Calculated properties

| Compound | Case | Theory | Remark | Result |
|---|---|---|---|---|
| H interstitial in amorphous In-Ga-Zn-O (In:Ga:Zn = 3:2:1) | 174-atom sample no. 6 | r²SCAN | a learned potential made the glass; the activation energy is too high, to judge by measurements | long-range diffusion barrier relative to the most stable site, q = +1 1.20 eV |
| an O vacancy in amorphous In-Zn oxide (In:Zn = 2:1) | 168-atom sample no. 6 | HISS | a learned potential made the glass; not checked against measurements | long-range diffusion barrier relative to the most stable site, q = +2 1.05 eV |
| V_O in amorphous Ga-Zn-O (Ga:Zn = 2:1 at. ratio) | 168-atom sample no. 4 | HSE06 | a learned potential made the glass; not checked against measurements | long-range diffusion barrier relative to the most stable site, q = +2 1.43 eV |
| H interstitial in amorphous In-Zn-O (In:Zn = 1:5) | 150-atom sample no. 6 | HISS | a learned potential made the glass; the activation energy is too high, to judge by measurements | long-range diffusion barrier relative to the most stable site, q = +1 1.07 eV |
| oxygen vacancy (V_O) in a-In2O3 | 180-atom sample no. 1 | HSE06 | a learned potential made the glass; not checked against measurements; corrected for the glass's own relaxation; a lower path may be missing | long-range diffusion barrier relative to the most stable site, q = +2 0.93 eV |
| V_O in amorphous In-Ga-O (In:Ga = 1:1 at. ratio) | 180-atom sample no. 4 | HISS | a learned potential made the glass; not checked against measurements; corrected for the glass's own relaxation | long-range diffusion barrier relative to the most stable site, q = +2 2.10 eV |
| interstitial H in amorphous In-Ga-Zn oxide (In:Ga:Zn = 1:1:4) | mean over samples | HSE06 | a learned potential made the glass; the activation energy is too high, to judge by measurements | long-range diffusion barrier relative to the most stable site, q = +1 1.28 eV |
| H interstitial in amorphous In-Ga-Zn-O (In:Ga:Zn = 2:3:1) | 174-atom sample no. 4 | DD-PBE0 | a learned potential made the glass; the activation energy is too high, to judge by measurements | long-range diffusion barrier relative to the most stable site, q = +1 1.40 eV |
| H interstitial in amorphous In-Zn-O (In:Zn = 5:1) | 174-atom sample no. 6 | HISS | a learned potential made the glass; the activation energy is too high, to judge by measurements; the highest saddle's energy is only estimated | long-range diffusion barrier relative to the most stable site, q = +1 1.33 eV |
| H interstitial in amorphous In-Ga-O (In:Ga = 2:1) | 180-atom sample no. 7 | HISS | a learned potential made the glass; the activation energy is too high, to judge by measurements | long-range diffusion barrier relative to the most stable site, q = +1 1.71 eV |
| interstitial H in amorphous InGaZnO4 | 168-atom sample no. 1 | HSE06 (relaxed in HSE06) | a learned potential made the glass; the activation energy is too high, to judge by measurements; the highest saddle's energy is only estimated | long-range diffusion barrier relative to the most stable site, q = +1 1.44 eV |
| H interstitial in amorphous Ga-Zn-O (Ga:Zn = 5:1) | 174-atom sample no. 5 | HISS | a learned potential made the glass; the activation energy is too high, to judge by measurements | long-range diffusion barrier relative to the most stable site, q = +1 1.34 eV |
| H interstitial in amorphous In-Zn-O (In:Zn = 1:1) | 162-atom sample no. 6 | DD-PBE0 | a learned potential made the glass; the activation energy is too high, to judge by measurements; the highest saddle's energy is only estimated | long-range diffusion barrier relative to the most stable site, q = +1 1.16 eV |
| H interstitial in amorphous In-Ga-Zn-O (In:Ga:Zn = 1:4:1) | 174-atom sample no. 1 | HSE06 (relaxed in HSE06) | a learned potential made the glass; the activation energy is too high, to judge by measurements | long-range diffusion barrier relative to the most stable site, q = +1 1.35 eV |
| V_O in amorphous In-Ga-O (In:Ga = 1:2 at. ratio) | 180-atom sample no. 1 | r²SCAN | a learned potential made the glass; not checked against measurements; a lower path may be missing | long-range diffusion barrier relative to the most stable site, q = +2 1.25 eV |
| H interstitial in amorphous In-Ga-Zn-O (In:Ga:Zn = 5:1:3) | 168-atom sample no. 6 | r²SCAN | a learned potential made the glass; the activation energy is too high, to judge by measurements | long-range diffusion barrier relative to the most stable site, q = +1 1.36 eV |
| oxygen vacancy (V_O) in amorphous indium gallium zinc oxide with In:Ga:Zn = 1:3:2 | 168-atom sample no. 4 | HISS | a learned potential made the glass; not checked against measurements; corrected for the glass's own relaxation | long-range diffusion barrier relative to the most stable site, q = +2 1.99 eV |
| interstitial H in amorphous In-Ga-Zn oxide (In:Ga:Zn = 2:1:1) | 171-atom sample no. 7 | r²SCAN | a learned potential made the glass; the activation energy is too high, to judge by measurements | long-range diffusion barrier relative to the most stable site, q = +1 1.19 eV |
| oxygen vacancy (V_O) in amorphous indium gallium zinc oxide with In:Ga:Zn = 1:2:1 | 171-atom sample no. 8 | HSE06 (relaxed in HSE06) | a learned potential made the glass; not checked against measurements; the highest saddle's energy is only estimated; corrected for the glass's own relaxation | long-range diffusion barrier relative to the most stable site, q = +2 1.34 eV |
| V_O in amorphous In-Zn-O (In:Zn = 1:3 at. ratio) | 153-atom sample no. 4 | HSE06 | a learned potential made the glass; not checked against measurements | long-range diffusion barrier relative to the most stable site, q = +2 1.20 eV |
| an O vacancy in amorphous In-Ga oxide (In:Ga = 3:1) | 180-atom sample no. 4 | HISS | a learned potential made the glass; not checked against measurements; the highest saddle's energy is only estimated; corrected for the glass's own relaxation; a lower path may be missing | long-range diffusion barrier relative to the most stable site, q = +2 1.29 eV |
| H interstitial in amorphous In-Ga-Zn-O (In:Ga:Zn = 2:1:2) | 161-atom sample no. 3 | r²SCAN | a learned potential made the glass; the activation energy is too high, to judge by measurements | long-range diffusion barrier relative to the most stable site, q = +1 1.00 eV |
| V_O in amorphous Ga-Zn-O (Ga:Zn = 1:5 at. ratio) | 150-atom sample no. 5 | DD-PBE0 | a learned potential made the glass; not checked against measurements | long-range diffusion barrier relative to the most stable site, q = +2 1.55 eV |
| interstitial H in amorphous In-Ga oxide (In:Ga = 1:5) | 180-atom sample no. 3 | DD-PBE0 | a learned potential made the glass; the activation energy is too high, to judge by measurements; the highest saddle's energy is only estimated | long-range diffusion barrier relative to the most stable site, q = +1 1.80 eV |